We ran DFT-r2SCAN on a (0 1 1)-oriented GdTi4C2O4 surface in Cmcm and found that its surface energy per unit area is 1.85 J/m2.

When NiCd4 in Im-3m is calculated with revTPSS, the magnetization M is 0.00 μ_B/atom.

When MgSc4In5Te10 in C2/m is calculated with r²SCAN+rVV10, the atomic volume is 29.7 Å^3/atom.

We ran DFT-r2SCAN on Zr4Pb2C3 in R-3m and found that its enthalpy of formation is -0.77 eV/atom.

When MgPtGe in P-62m is calculated with DFT-PBEsol, the magnetization M is 0.00 μ_B/atom.

When silicon(IV) oxide in I-42d is calculated with DFT-r2SCAN, the magnetization M is 0.00 μ_B/atom.

When K6Ba2SrTe6 in R-3 is calculated with r²SCAN+rVV10, the B_0 is 21 GPa.

When the P_S defect in Li5Ba6Cu5MgGe4Si2S24 in P1 is calculated with DFT-r2SCAN, the acceptor emission bandwidth at RT is 0.33 eV.